Simulation summary

| crystal | symmetry | case | method | remark | result |
|---|---|---|---|---|---|
| Ge3 La2 Ni4 Zn1 | P-4m2, #115 | on the lattice of La2Rh4ZnGe3 | r2SCAN | - | mean distance to the nearest neighbour 2.636 Å; mean distance from the Ni site to its first shell of neighbours 2.490 Å |
| ordered LiMg0.5Zn0.5H3 | R3, #146 | - | HSE06 | - | calculated smallest direct gap 3.827 eV |
| Sb1 Sc1 Se3 | P21/m, #11 | -1% uniaxial strain along [100] | r2SCAN+D3(BJ) | - | lattice constant a 6.926 Å; lattice constant b 3.893 Å; lattice constant c 9.671 Å; density 5.140 g/cm³; mean distance to the nearest neighbour 2.672 Å; shortest distance from Sc to its first shell of neighbours 2.699 Å |
| Ca1 F4 Hg1 | P4/mmm, #123 | - | PBEsol | doubtful: two programs disagree under PBEsol | extinction coefficient at 193 nm 0.529 |
| Ge1 Ti1 V1 | I4/mmm, #139 | - | AM05 | - | volume 15 Å³ per atom |
| ordered Ta1.5Nb0.5Rh2In | Amm2, #38 | - | PBEsol | - | calculated band gap 0.0 eV |
| ordered Al1.5Ga2.5CO4 | P1, #1 | - | vdW-DF2 | - | volume 14 Å³ per atom |
| Cd6 Mg1 O7 | Imm2, #44 | - | r2SCAN | - | mean electron mass 0.10 electron masses |
| C5 Ge3 Si2 Sn2 | P1, #1 | - | HSE06 | doubtful: it includes the strain energy of another functional's geometry | energy of mixing from SnGe4Si and SnC4Si in the Cm structure 98.68 meV/atom |
| GaAl4Sb2As3 | R3m | - | PET-OMat-S (machine-learned potential) | - | energy of formation -0.3 eV per atom |
| Cd1 Cl2 F2 Rb2 | I4/mmm, #139 | at 6 GPa | r2SCAN | - | static permittivity 5 |
| NbTa2C2 | R-3m | - | PET-OMAD-S (machine-learned potential) | - | shear modulus (Hill average) 124.1 GPa; Young's modulus (Hill average) 318.0 GPa; elastic constant C11 417.2 GPa; elastic constant C12 117.1 GPa; elastic constant C13 176.2 GPa; elastic constant C33 412.8 GPa |